Calculated properties

r2SCAN gives BaNiSi3 (I4mm) a bare intraband plasma frequency ħω_p of 4.56 eV, a smallest principal Drude plasma energy ħω_p of 3.29 eV, a lowest plasmon energy ħω_pl of 13.72 eV, an absorptance averaged over the solar spectrum in the opaque limit of 43 %, a visible light transmission (VLT) through a 10 nm film of 25 % and a spectral width of the hyperbolic regime of 0.00 eV. r2SCAN+rVV10 gives the Ti-Ta-Bi compound TiTaBi (P4/nmm) a bare intraband plasma frequency ħω_p of 4.67 eV, a smallest principal Drude plasma energy ħω_p of 1.25 eV, a lowest plasmon energy ħω_pl of 18.40 eV, an absorptance averaged over the solar spectrum in the opaque limit of 43 %, a visible light transmission (VLT) through a 10 nm film of 32 % and a spectral width of the hyperbolic regime of 0.17 eV. r2SCAN gives Y3Ru2Sn (P4/mmm) a bare intraband plasma frequency ħω_p of 4.82 eV, a smallest principal Drude plasma energy ħω_p of 4.33 eV, a lowest plasmon energy ħω_pl of 12.60 eV, a −Re(ε)/Im(ε) at a wavelength of 633 nm of 0.12, an absorptance averaged over the solar spectrum in the opaque limit of 43 % and a visible light transmission (VLT) through a 10 nm film of 29 %. r2SCAN predicts that strontium gold antimonide (Sr2Au7Sb) (P-4m2) has a bare intraband plasma frequency ħω_p of 4.33 eV, a smallest principal Drude plasma energy ħω_p of 3.10 eV, a −Re(ε)/Im(ε) at a wavelength of 633 nm of 0.52, an absorptance averaged over the solar spectrum in the opaque limit of 38 %, a visible light transmission (VLT) through a 10 nm film of 37 % and a spectral width of the hyperbolic regime of 0.00 eV.